DFT results

F⁻ attack on a SiF3-OSiH3 cluster representing SiO2 with Si–O bond rupture in aqueous medium, plus 2 explicit H2O, etchant conc. 1 M, proceeding associatively | r²SCAN-D4/SMD//B3LYP-D4 (remark: this method missed its lab check) | Gibbs energy barrier at 25 °C (largest rise from the reactants or any minimum reached first) 36.9 kJ/mol | log10 of the Eyring rate per bond in s⁻¹ (25 °C, 1 mol/L of etchant) 6.3
GaN, complex of a cadmium substitutional on gallium and a magnesium substitutional on gallium, charge -1, spin 1/2, about Cs symmetry, nucleus: N with 2 Ga at 1.91 Å, 1 Mg at 2.05 Å and 1 Cd at 2.25 Å, with the most spin | PBEsol on HSE06 geometries | isotropic ¹⁴N hyperfine coupling a 10.5 MHz | axial ¹⁴N hyperfine coupling b (A∥ = a + 2b) 18.4 MHz | quadrupole coupling eQVzz/h of ¹⁴N 2.72 MHz | net spin on the atom (in its Voronoi cell) 0.395 electrons
bare Si0.5Ge0.5(100), with buckled dimers (p(2×2)), one impact of a neutral 50 eV Ar atom, incident along the normal, aimed at a point 0.1 Å from the highest atom, which is Ge, on a line that passes 0.09 Å from Ge at the top and 1.84 Å from Ge 1.7 Å below the top, slab at 0 K, depths below the host's highest atom, negative above it | r²SCAN molecular dynamics (remark: one trajectory, not a mean) | kinetic energy of the slab (at 0.8 fs) 0.00 eV | kinetic energy of the slab (at 5 fs) 0.00 eV | kinetic energy of the slab (at 9.2 fs) 0.00 eV | kinetic energy of the slab (at 13.5 fs) 0.06 eV | kinetic energy of the slab (at 18.2 fs) 3.58 eV | kinetic energy of the slab (at 19.3 fs) 8.58 eV
clean (001) face of HfO2 in the monoclinic phase, F atom (bonded to 2 Hf of the surface; F-surface Hf 2.06 to 2.16 Å) of reacted ClF3 (split into ClF (on O) and 2 × F (on Hf)), surface concentration Γ = 0.95 nm⁻² | HSE06 ΔSCF on r²SCAN+rVV10 geometries (remark: not checked against measurements; the surface is metastable, as it has a lower form; other products may be lower) | core-level F 1s binding-energy shift (relative to F bonded to Cl in gaseous ClF3, a mean over 3 such atoms) -2.72 eV
α-cristobalite SiO2(101) with 4.9 single silanols per nm², reaction O-Co(C5H5)* + N2H4 → O-Co(NHNH2)* + CpH (co-reactant's ligand exchange; following O-H* + CoCp2 → O-Co(C5H5)* + CpH; the grafted Co is bonded to one O and one OH of the surface), 1.63 nm² cell | transition-state theory on r²SCAN+rVV10 (remark: this method missed its lab check on barriers; a lower path may exist; a spin crossing wasn't calculated; its electronic state is in doubt; the products lie above the transition state; the reference surface isn't in its lowest form) | log10 of the rate of crossing the barrier in s⁻¹ (from the gas at 1 Torr, per free site, 400 °C) 1.5
amorphous InGaZnO_x (In/Ga/Zn molar ratio 1/2/1), O atom (bonded to 2 Ga and 2 Zn; 3.58 Å from the defect) at an O vacancy holding one H (charge -1; as H on metal; the missing O was bonded to 2 Ga and 1 Zn; nearest metals Ga at 1.4 Å, Ga at 2.1 Å, Zn at 2.6 Å, Ga at 2.9 Å and Ga at 3.1 Å) | r2SCAN (remark: such values missed their lab check; a learned potential made the glass; it may ionize in a larger cell; metals trap two of the electrons, and in HSE06 such forms are almost never as stable as charge +1) | quadrupole coupling C_Q of ¹⁷O -3.22 MHz | field-gradient asymmetry η 0.57
amorphous indium-gallium oxide (2:1 In:Ga), O atom (of those within 4 Å) whose 1s level changes most at an O vacancy (charge 0) | HSE06 on r²SCAN geometries (remark: such values missed their lab check; a learned potential made the glass; some sites may ionize in a larger cell; some sites aren't minima in HSE06; some sites include a lasting rearrangement of the glass) | size of the quadrupole coupling C_Q of ¹⁷O (mean over 29 sites) 3.82 MHz | size of the quadrupole coupling C_Q of ¹⁷O (lowest of 29 sites) 1.68 MHz | size of the quadrupole coupling C_Q of ¹⁷O (highest of 29 sites) 6.54 MHz | scatter (1σ) of the size of the quadrupole coupling C_Q of ¹⁷O (over 29 sites) 1.21 MHz | size of the quadrupole coupling C_Q of ¹⁷O (mean over the 4 sites where it's bonded to 2 In and 1 Ga) 5.20 MHz | size of the quadrupole coupling C_Q of ¹⁷O (mean over the 6 sites where it's bonded to 2 In and 2 Ga) 3.67 MHz
tetragonal (P42/nmc) phase of HfO2 doped with Nd on 6.25% of cation sites, with 1.56% of the O sites vacant for charge compensation, film constrained in plane to the (111) net of the polar phase, biaxially strained by -2%, own lowest-energy orientation, alloy modeled by one Hf30Nd2O63 SQS | HSE06 on r²SCAN+rVV10 geometries (remark: the same calculation in r2SCAN+rVV10 missed its lab check; the tetragonal cell is distorted, and is tetragonal only on average) | energy relative to the polar Pca21 film 4.2 meV per formula unit
interstitial Au in amorphous Ta36Si14N50, atom relaxed after insertion at the largest voids, unweighted mean over sites | r2SCAN (remark: not checked against measurements; a learned potential made the glass; the glass settled further at some sites; an estimate, as the glass settled further at some sites) | solution energy (against bulk Au) 1.57 eV
the aqueous reaction HF + Si(OH)(GeH3)3 → SiF(GeH3)3 + H2O, undissociated molecules at 1 mol/L in pure water, no explicit solvent | ωB97M-V/SMD//B3LYP-D4 (remark: checked against only a few measurements; the continuum hydrates HF too weakly) | Gibbs energy of reaction at 25 °C -31.9 kJ/mol | electronic energy of reaction -41.0 kJ/mol
CoH(PF3)4* ⟶ CoH(PF3)3* + PF3* on Co/Si-terminated CoSi(100) with an I areal density of 3.8 atoms per nm², cell cross-section 1.56 nm^2 | rev-vdW-DF2 (remark: this method missed its lab check on clean surfaces' barriers; the search may have missed a lower arrangement of the layer) | activation barrier from the adsorbed reactant 1.33 eV | energy of the transition state relative to the gas-phase reactant 0.62 eV
adsorbed CH2CNH → adsorbed CH2CN + adsorbed H on η2-CuAl(001) with Al/Cu termination, lattice axes labelled so that b < c < a | optB88-vdW//rev-vdW-DF2 (remark: not checked against measurements) | reaction energy (each species adsorbed separately) 0.32 eV